We ran r2SCAN+rVV10 on CsDyMgCl6 (space group P312, #149) and found that its me* is 3.00 mₑ.

We ran r2SCAN+rVV10 on RbTeS3 (space group P-1) and found that its me* is 0.59 mₑ.

We ran r²SCAN on NaBaIrF6 (space group P312) and found that its me* is 6.80 mₑ.

We ran r2SCAN+rVV10 on Li2UGeTe4 (space group P2/m, #10) and found that its me* is 4.20 mₑ.

We ran r²SCAN on Cd2P3I (space group C2/c, #15) and found that its me* is 0.31 mₑ.

We ran r2SCAN+rVV10 on RbLiMgPo2 (space group I-4m2, #119) and found that its me* is 0.16 mₑ.

We ran r2SCAN+rVV10 on TlErTe2 (space group R-3m, #166) and found that its me* is 0.53 mₑ.

When NiTi2O2(PO4)2 (space group P21/c, #14) is calculated with r2SCAN+U, the me* is 7.40 mₑ.